Computed values

crystal, case, method, remark, D(0 K) [eV]
gas-phase dissociation InH(OtBu)⁻ → InH + OtBu⁻, -, ωB97M-V//ωB97X-D3(BJ), not checked against measurements, 1.99
dissociation of gaseous C2H5I⁺ into CH2ICH2 and H⁺, parent molecule: iodoethane, ωB97M-V//ωB97X-D3(BJ), not checked against measurements, 8.40
the gas-phase dissociation Pd(acac)2⁻ → Pd(acac) + acac⁻, acac: acetylacetonato, ωB97M-V//ωB97X-D3(BJ), not checked against measurements, 1.77
breakup of the free GeCl2(OH)⁻ ion into separated GeCl2 and OH⁻ fragments, -, ωB97M-V//ωB97X-D3(BJ), not checked against measurements, 4.00
loss of Br⁻ from gaseous CClBr2⁻ to give CClBr, -, ωB97M-V//ωB97X-D3(BJ), not checked against measurements, 1.14
the gas-phase dissociation SiH2(NCMe)⁻ (in loosely held pieces) → SiH2⁻ + MeCN, NCMe: acetonitrile, ωB97M-V//ωB97X-D3(BJ), not checked against measurements, 0.46
gas-phase dissociation GeMe2(NMe2)⁻ → GeMe(NMe2) + CH3⁻, -, ωB97M-V//ωB97X-D3(BJ), not checked against measurements, 2.70
fragmentation [BF]⁺ → [B]⁺ + F (gas phase), -, ωB97M-V//ωB97X-D3(BJ), not checked against measurements, 5.05
the gas-phase dissociation SiMe2(NC4H8)⁺ → SiMe2⁺ + NC4H8, ligand: pyrrolidino, ωB97M-V//ωB97X-D3(BJ), not checked against measurements, 5.32
gas-phase dissociation HiPr-amd⁺ → iPr-amd + H⁺, "parent molecule: N,N'-diisopropylacetamidine", ωB97M-V//ωB97X-D3(BJ), not checked against measurements, 9.91
gas-phase dissociation GaMe2(OCH2CF3)⁻ → GaMe(OCH2CF3) + CH3⁻, -, ωB97M-V//ωB97X-D3(BJ), not checked against measurements, 3.49
dissociation of gaseous CFBr2I⁺ into CBr2I and F⁺, -, ωB97M-V//ωB97X-D3(BJ), not checked against measurements, 12.17
gas-phase dissociation SnMe2(OMe)⁻ → SnMe2⁻ + OCH3, -, ωB97M-V//ωB97X-D3(BJ), not checked against measurements, 3.43
gas-phase dissociation nBu⁺ (rearranged) → nPr⁺ (rearranged) + CH2, parent molecule: butyl radical, ωB97M-V//ωB97X-D3(BJ), not checked against measurements, 4.34
RuH(PF3)4⁻(g) → RuH(PF3)3⁻(g) + PF3(g), -, ωB97M-V//ωB97X-D3(BJ), not checked against measurements, 2.31
gas-phase dissociation Si(NEt2)2⁺ → Si(NEt2) + NEt2⁺ (rearranged), -, ωB97M-V//ωB97X-D3(BJ), not checked against measurements, 1.43